Computed values

crystal, system, method, remark, result
bare wurtzite ZnO(10-10), "ordered monolayer of the sulfonic acid C6H6O3S (R-SO3H → RSO3* + H*, R = phenyl, H* on a surface anion)", rev-vdW-DF2, this kind of calculation missed its lab check, "packing density with the lowest energy per molecule among 2.39, 2.98 and 3.98 2.39 molecules/nm²"
bare (111)-oriented aluminum surface, "ordered monolayer of the thiol C18H38S (R-SH → RS* + ½ H2, R = octadecyl)", optB88-vdW on rev-vdW-DF2 geometries, this kind of calculation missed its lab check, "packing density with the lowest energy per molecule among 3.63, 4.15 and 4.84 3.63 molecules/nm²"
bare monoclinic ZrO2(-111) substrate, "ordered monolayer of the phosphonic acid C12H24F3O3P (R-PO(OH)2 → RPO3H* + H*, R = 12,12,12-trifluorododecyl, H* on a surface anion)", r²SCAN+rVV10 on rev-vdW-DF2 geometries, "this kind of calculation missed its lab check; at one density or more, a proton has passed between the heads, so the equation gives their average form; at one density or more, protons moved, so the layer isn't quite the equation's product", most favorable packing density by energy per molecule (2.25 or 4.51) 2.25 molecules/nm²